{"compound": "CuPt-ordered InGaP2", "space_group": "R3m", "system": "R3m order with 50% unlike pairs", "method": "r2SCAN meta-GGA", "energy relative to the R3m order with 25% unlike pairs [meV/atom]": 1.059}